Cs4Ag2TaNbSe8 [F222, orthorhombic]
functional: rev-vdW-DF2
hole conductivity effective mass (directional harmonic mean): 1.364 m_0

SrHgF4 [P4/mmm]
functional: DFT-LDA
remark: doubtful
hole conductivity effective mass (directional harmonic mean): 2.333 m_0

Sr3TaN3 [Cmcm, orthorhombic]
functional: r²SCAN
remark: doubtful
hole conductivity effective mass (directional harmonic mean): 1.379 m_0

BaSr2CaS4 [Cmmm, orthorhombic]
functional: GGA-PBEsol
hole conductivity effective mass (directional harmonic mean): 0.508 m_0
isotropic shear modulus μ (Hill approximation): 32.71 GPa
aggregate Young's modulus Y (VRH): 81.36 GPa
frequency of the highest optical mode at Γ in the computed cell: 245.0 cm⁻¹
excess enthalpy over a mechanical mixture of Cmmm Sr3CaS4 and Cmmm Ba3CaS4: -2.796 meV/atom
Poisson's ratio (Voigt–Reuss–Hill average): 0.244

ZnBiI [Cmcm, orthorhombic]
functional: r2SCAN+D3(BJ)
remark: doubtful: the gap is so narrow that the bands may be inverted
hole conductivity effective mass (directional harmonic mean): 0.090 m_0

CsNaIn2Br4 [P2/m]
functional: BLYP
hole conductivity effective mass (directional harmonic mean): 0.997 m_0

AlInNb2O8 [P2, monoclinic]
functional: OFR2
remark: doubtful
hole conductivity effective mass (directional harmonic mean): 1.778 m_0

Ag2SnF6 [P-31m, trigonal]
functional: AM05
remark: doubtful
hole conductivity effective mass (directional harmonic mean): 2.650 m_0

MgZn4Se5 [I-4, tetragonal]
functional: r2SCAN+D4
hole conductivity effective mass (directional harmonic mean): 0.332 m_0

Be2Cd3STe4 [R3m, rhombohedral]
functional: rMS-RPBEl
hole conductivity effective mass (directional harmonic mean): 0.254 m_0

PbH2CdO2Cl2 [P3m1, trigonal]
functional: GGA-PBEsol
hole conductivity effective mass (directional harmonic mean): 1.538 m_0
isotropic shear modulus μ (Hill approximation): 11.61 GPa
aggregate Young's modulus Y (VRH): 31.98 GPa
c11: 67.16 GPa
c12: 42.64 GPa

Sn2GeS5Se [P3m1]
functional: r2SCAN+rVV10
remark: doubtful: the gap is so narrow that the bands may be inverted
hole conductivity effective mass (directional harmonic mean): 0.497 m_0

AgScSiSe4 [I-4, tetragonal]
functional: r2SCAN+SOC
hole conductivity effective mass (directional harmonic mean): 1.740 m_0

Mg2CdZnO4 [R-3m, rhombohedral]
functional: revTPSS
remark: doubtful
hole conductivity effective mass (directional harmonic mean): 1.056 m_0

AgTlGeBr6 [P312]
functional: AM05
hole conductivity effective mass (directional harmonic mean): 0.949 m_0

KBrI2 [P63/mmc, hexagonal]
functional: GGA-PBEsol
remark: doubtful
hole conductivity effective mass (directional harmonic mean): 1.686 m_0